PdNiGe (P4/nmm), Fe substituting for Ni, 25% Fe by LDA -> density of states within about 0.4 eV of the Fermi energy 0.560 states/eV per atom, degree of spin polarisation around EF -46.59 %, total magnetization of the cell 1.141 μB, largest atomic spin magnetic moment 1.177 μB
MgLa₂Pd₃As₄ (P4̄m2, tetragonal) by OFR2 -> density of states within about 0.4 eV of the Fermi energy 0.343 states/eV per atom
NbVW2O10 (C2) by PBEsol -> density of states within about 0.4 eV of the Fermi energy 0.268 states/eV per atom, degree of spin polarisation around EF 47.65 %, largest atomic spin magnetic moment 1.074 μB
Fe₂TlSnO₆ (R3, rhombohedral) by r2SCAN+rVV10 -> density of states within about 0.4 eV of the Fermi energy 0.358 states/eV per atom, degree of spin polarisation around EF -25.02 %, largest atomic spin magnetic moment 3.913 μB